Ti4Ru2CoCu (Amm2)
functional: PET-OMat-S (machine-learned potential)
remark: without LO-TO splitting
highest phonon wavenumber at q = 0 (without LO–TO splitting): 329 cm⁻¹

ordered CaCuP0.5As0.5 (P-6m2)
functional: PET-MAD-S 1.6 (machine-learned potential)
remark: without LO-TO splitting
highest phonon wavenumber at q = 0 (without LO–TO splitting): 259 cm⁻¹

Y2Cu2S5 (P4_2/m)
functional: PET-OMat-S (machine-learned potential)
remark: without LO-TO splitting
highest phonon wavenumber at q = 0 (without LO–TO splitting): 319 cm⁻¹

ordered CdS0.1Se0.1Te0.8 (C2/m)
functional: PET-OMat-S (machine-learned potential)
remark: without LO-TO splitting
highest phonon wavenumber at q = 0 (without LO–TO splitting): 214 cm⁻¹

CsHg2InTe4 (I222)
functional: DFT (PBEsol)
remark: without LO-TO splitting
highest phonon wavenumber at q = 0 (without LO–TO splitting): 192 cm⁻¹

Sr2ZrPbO6 (C2/m)
functional: SevenNet-0 (machine-learned potential)
remark: without LO-TO splitting
highest phonon wavenumber at q = 0 (without LO–TO splitting): 681 cm⁻¹

In3Al2N2Sb3 (R3m)
functional: MACE-MPA-0 (machine-learned potential)
remark: without LO-TO splitting
highest phonon wavenumber at q = 0 (without LO–TO splitting): 687 cm⁻¹

RuZrWN2 (R3m)
functional: PET-OMat-S (machine-learned potential)
remark: without LO-TO splitting
highest phonon wavenumber at q = 0 (without LO–TO splitting): 584 cm⁻¹

BiAlF6 (R-3)
functional: SevenNet-0 (machine-learned potential)
remark: without LO-TO splitting
highest phonon wavenumber at q = 0 (without LO–TO splitting): 559 cm⁻¹

VCu6In (P4/mmm)
functional: DFT (PBEsol)
remark: not the ground state; without LO-TO splitting
highest phonon wavenumber at q = 0 (without LO–TO splitting): 257 cm⁻¹

Ta5Mo2 (C2/m)
functional: DFT (PBEsol)
remark: without LO-TO splitting
highest phonon wavenumber at q = 0 (without LO–TO splitting): 224 cm⁻¹

Pb2Zn5S5Se2 (R3m)
functional: PET-OMat-S (machine-learned potential)
remark: without LO-TO splitting
highest phonon wavenumber at q = 0 (without LO–TO splitting): 312 cm⁻¹